We ran TASK on an As vacancy near the interface of Al2O3 on cation-terminated In0.5Ga0.5As(001) (1.9 Å into the In0.5Ga0.5As from interface 2, the lower cation-terminated (001) face of In0.5Ga0.5As against Al2O3, at a site bonded to 2 Ga + 2 In) (remark: one site in one model; one charge is only metastable; the defect moves or rebonds away from this site; includes a wider rearrangement of the stack; the same calculation in HSE06 missed its lab check) and found that its energy of the -1/-3 transition level relative to the valence-band edge of In$_{0.5}$Ga$_{0.5}$As is 1.17 eV.